a-InGaZnO₄, O atom (bonded to 2 In and 2 Zn; to 1 In, 1 Ga and 1 Zn without the defect; 1.63 Å from the defect) at an O vacancy (charge +2; the missing O was bonded to 3 In and 1 Zn; nearest metals In at 2.1 Å, Zn at 2.2 Å, In at 2.4 Å, In at 2.9 Å and Ga at 3.0 Å) | DFT (r2SCAN) (remark: not checked against measurements; a learned potential made the glass; without the cell's charged background, about 0.2 eV higher per unit of positive charge; with the core hole its sign may differ) | initial-state O 1s core-level binding energy shift relative to the O average in the defect-free film: 0.29 eV | initial-state O 1s core-level binding energy shift relative to the same atom in the defect-free structure: 0.51 eV
a-Ga₂O₃, O atom (bonded to 3 Ga; 3.80 Å from the defect) at an O vacancy holding one H (charge +1; as H on metal; the missing O was bonded to 3 Ga; nearest metals Ga at 1.7 Å, Ga at 2.5 Å, Ga at 2.6 Å, Ga at 3.6 Å and Ga at 3.6 Å) | DFT (r2SCAN) (remark: not checked against measurements; a learned potential made the glass; includes a lasting rearrangement of the glass; without the cell's charged background, about 0.2 eV higher per unit of positive charge; with the core hole its sign may differ) | initial-state O 1s core-level binding energy shift relative to the O average in the defect-free film: 0.11 eV | initial-state O 1s core-level binding energy shift relative to the same atom in the defect-free structure: -0.07 eV